{"compound": "orthorhombic ordered TaGe0.25Si1.75", "space_group": "#25", "system": "fixed W4GeSi7 cell", "method": "DFT-PBEsol", "density of electronic states g(E) within roughly 0.4 eV on either side of the Fermi level [states/eV per atom]": 0.277}
{"compound": "monoclinic Ag1 Au1 In2 Zr8", "space_group": "#12", "system": "biaxially strained by +1% in the (001) plane", "method": "DFT (r2SCAN)", "density of electronic states g(E) within roughly 0.4 eV on either side of the Fermi level [states/eV per atom]": 0.896, "average in-plane stress (tensile positive) [GPa]": 0.901}
{"compound": "tetragonal Au1 Zn1", "space_group": "#129", "method": "SG4", "density of electronic states g(E) within roughly 0.4 eV on either side of the Fermi level [states/eV per atom]": 0.309}
{"compound": "monoclinic Ca1 F5 Zn1", "space_group": "#15", "system": "fixed SrZnF5 cell", "method": "hybrid DFT (HSE06)", "density of electronic states g(E) within roughly 0.4 eV on either side of the Fermi level [states/eV per atom]": 0.367}